Computed values

crystal & symmetry & system & functional & remark & result \\
\hline
an As dangling bond (backed by three Ga) with added F near the interface of HfO2 on GaAs(110) & - & 0.9 Å into the GaAs from interface 1, the upper (110) face of GaAs against HfO2 & HSE06 & one site in one model; the site was built around H, so may be tight; a lower structure may be missing; the passivant doesn't stay bonded at the defect; the defect moves or rebonds away from this site; not checked against measurements & binding energy (positive if bound) relative to a free F atom (charge -1 before and after) 3.87 eV; binding energy (positive if bound) relative to a free F atom (Fermi level at the VBM of GaAs) 4.07 eV; binding energy (positive if bound) relative to a free F atom (Fermi level at mid-gap of GaAs) 4.69 eV; binding energy (positive if bound) relative to a free F atom (Fermi level at the CBM of GaAs) 5.32 eV \\
breaking of the Cd-S bond in a cluster model of CdS, Cd(OH)(H$_{2}$O)$_{2}$-SH, on reaction with H$_{3}$PO$_{4}$ in the aqueous phase & - & 3 further explicit waters, etchant at 1 mol/L, direct path with no adduct & LC-ωPBE-D3(BJ)/SMD//B3LYP-D4 & this method missed its lab check; the change with temperature is unreliable; the metal has fewer neighbors than in many solids, so may react far more easily than its film; the metal may hold too few waters; ωB97M-V's barriers on metals are below measured ones & log10 of the Eyring rate per bond in s⁻¹ (80 °C, 1 mol/L of etchant) 5.4; log10 of the Eyring rate per bond in s⁻¹ (160 °C, 1 mol/L of etchant) 7.1 \\
bare Ru(0001) surface & - & band of the symmetric C-H stretch of CH3 bonded to C (2 modes per cell) at the reacting site after the step ZnEt2 → ZnEt* + Et*, 1.0 nm² cell & PBEsol & not checked against measurements; the product may have lower forms & infrared intensity (per cell, field normal to the surface) 20 km/mol \\
Si–Ge bond cleavage in Si(GeH$_{3}$)(OH)$_{2}$-GeH$_{3}$ (a cluster model of SiGe) by F⁻ in aqueous solution & - & no further explicit waters, etchant at 1 mol/L, associative path & r2SCAN-D4/SMD//B3LYP-D4 & this method missed its lab check; in ωB97M-V/SMD it lies below a neighboring minimum, so is no barrier from that side; with so few waters the separated reactants lie too high, so the etchant seems too reactive & Gibbs energy of the second transition state relative to the separated reactants (Si-Ge breaks, 25 °C) -67.1 kJ/mol \\
the aqueous cleavage of the Si-O bond of SiF3-OSi(OH)3 (a cluster model of SiO2) by OH⁻ & - & 1 further explicit water, etchant at 1 mol/L, an alternative to the lowest path found, associative path & ωB97M-V/C-PCM//B3LYP-D4 & this method missed its lab check; with so few waters the barrier may be far off & Gibbs energy barrier at 25 °C (largest rise from the reactants or any minimum reached first) 96.7 kJ/mol \\
zincblende Si$_{0.5}$Ge$_{0.5}$ & F-43m, cubic & complex formed by boron on the germanium site and a silicon-site vacancy, an ordered alloy, charge +1, C3v symmetry & PBEsol at r2SCAN's lattice & - & mean distance from B to 3 Si neighbours (for the defect's B, 64-site cell, one k-point) 2.025 Å \\
4H-carborundum & - & complex formed by antisite carbon on the silicon sublattice and interstitial fluorine, on the hexagonal site of Si, net spin 1 μB at charge 0 and 0 μB at charge -1, in a metastable form at charge -1 & HISS + one-dimensional multiphonon theory with HSE06 coupling & one charge is never the lowest (negative U); the pair isn't bound at some charges; from an extrapolated curve; other routes probably dominate; such values missed their lab check badly, and real capture can be far faster & direct multiphonon capture cross-section at 300 K (hole capture at charge -1) 2.3e-23 cm² \\
H interstitial in amorphous Sn-Zn-O (Sn:Zn = 1:2) & - & mean over samples & HSE06 + transition-state theory with r2SCAN prefactors & a learned potential made the glass; the activation energy is too high, to judge by measurements on In-Ga-Zn oxides & log10 of the defect's diffusivity in cm²/s (charge +1, at 100 °C) -16.6; log10 of the defect's diffusivity in cm²/s (charge +1, at 200 °C) -13.4; log10 of the defect's diffusivity in cm²/s (charge +1, at 300 °C) -11.4; log10 of the defect's diffusivity in cm²/s (charge +1, at 400 °C) -9.9 \\
clean 2×1-reconstructed Si(001) surface & - & gain peak (mostly the symmetric Si-H stretch of SiH2 bonded to C and Ge) in the infrared difference spectrum (after less before, reacting groups only, field normal to the surface, 20 cm-1 line width) of the step SiH3CH3(g) → SiH2CH3* + H* (at neighbouring atoms of two dimers in one row (bare Si and bare Ge)), 2.4 nm² cell & r2SCAN+rVV10 & not checked against measurements; the product may have lower forms & infrared intensity gained (per cell, as that of one line of the same height) 30 km/mol \\
N on O's site with added F near the interface of amorphous Al2O3 on amorphous InGaZnO4 & - & 0.2 Å into the amorphous InGaZnO4 from interface 1 & HSE06 & one site in one model; the glass itself may hold the carrier; includes a wider rearrangement of the stack; an unsure charge correction; its depth differs with its charge; this method missed its lab check & transition level above valence band of amorphous InGaZnO4 (+6/+4) 0.90 eV \\
SiO$_{2}$ on 4H-SiC(0001) and (000-1) & - & C atom (bonded to 3 Si at 1.77 to 1.78 Å; 2.1 Å from the defect's centre; 5.7 Å into the 4H-SiC from the interface at the C face (000-1) of 4H-SiC) (the higher in binding energy of 2 such) at a Si vacancy (charge -3; spin moment 1 μB; 6.4 Å into the 4H-SiC from the interface at the C face (000-1) of 4H-SiC) in a stack & PBEsol ΔSCF on HSE06 geometries & atoms' shifts narrowly missed their lab check; one small model of the interface & initial-state part of the C 1s shift (relative to the mean line inside the 4H-SiC without the defect) -2.43 eV; final-state (screening) part of the C 1s shift (relative to the mean line inside the 4H-SiC without the defect) -0.39 eV \\
NiSi (nickel monosilicide) & Pnma, orthorhombic & N–N complex, with each N sitting off-centre in its own Ni vacancy,, MnP type structure, 96-site supercell & r2SCAN & not checked against measurements; may include binding to the vacancy beside N; the two sharing one site, which wasn't tried, may be lower; the interaction reaches far, so further shells and periodic images may matter & binding energy (of the most stable configuration found, positive if they attract) 1.636 eV \\
a-InGaZnO (In:Ga:Zn = 2:3:1) & - & In atom (bonded to 5 O; to 4 O without the defect; 1.75 Å from the defect) at an O vacancy (charge +2; the missing O was bonded to 2 In and 1 Ga; nearest metals In at 1.7 Å, Ga at 2.1 Å, In at 2.5 Å, Ga at 2.8 Å and Zn at 3.0 Å) & LAK on r2SCAN geometries & such values missed their lab check, which had only other elements; a learned potential made the glass; includes a lasting rearrangement of the glass & quadrupole coupling C_Q of ¹¹⁵In 114 MHz \\
α-quartz SiO2 & P3221 & S on O's site next to Zr on Si's site, net spin 1 μB at charge -1 and 0 μB at charge -2 & DD-r2SCAN & it has rearranged away from the named sites & transition level above valence band (-1/-2) 9.21 eV; transition level below conduction band (-1/-2) 1.37 eV \\
aqueous-phase scission of the silicon–oxygen bond in Si(OSiH$_{3}$)(OH)$_{2}$-OSiH$_{3}$ (a molecular model for SiO$_{2}$) by the OH⁻ ion & - & 6 further explicit waters, etchant at 1 mol/L, associative path & LC-ωPBE-D3(BJ)/SMD//B3LYP-D4 & this method missed its lab check & Gibbs energy of the reactant complex relative to the separated reactants (25 °C) -21.7 kJ/mol; Gibbs energy of the first transition state relative to the separated reactants (Si-O forms and H transfer, 25 °C) 46.7 kJ/mol; Gibbs energy of the intermediate relative to the separated reactants (adduct, 25 °C) 2.9 kJ/mol; Gibbs energy of the second transition state relative to the separated reactants (Si-O breaks, 25 °C) 33.6 kJ/mol; Gibbs energy of the product complex relative to the separated reactants (25 °C) -14.0 kJ/mol \\
a-InGaZnO (In:Ga:Zn = 3:2:1) & - & H atom (neighbours Ga at 1.65 Å (which has 3 O), Zn at 1.83 Å (3 O); nearest O at 2.57 and 2.65 Å) at an O vacancy holding two H (charge +2; as one H on metal and a hydroxyl; the missing O was bonded to 2 In, 1 Ga and 1 Zn; nearest metals Zn at 1.8 Å, Ga at 1.9 Å, In at 2.8 Å, In at 2.8 Å and In at 3.2 Å) & r2SCAN & such values missed their lab check, which had only other elements; a learned potential made the glass & quadrupole coupling C_Q of ²H 0.076 MHz; field-gradient asymmetry η 0.11 \\